Simulation summary

polar orthorhombic (Pca21) HfO2 with Ce on 25% of the cation sites (stress-free, one quasi-random Hf24Ce8O64 cell) was studied in GGA-PBEsol (remark: not checked against measurements), where its mean optical permittivity equals 5.83.
Within harmonic transition-state theory on RPBE//rev-vdW-DF2, conversion of the ring species cyclo[CH(CH2CH3)CH2CH2CH2CH2]* to cyclo[C(CH2CH3)CH2CH2CH2CH2]* with release of H* onto Ru(10-15) (remark: the reactant is unbound in this method, so this means little) is found to have a log10 of the forward rate constant in s⁻¹ (200 °C) of 7.2, a log10 of the forward rate constant in s⁻¹ (300 °C) of 8.1 and a log10 of the forward rate constant in s⁻¹ (400 °C) of 8.8.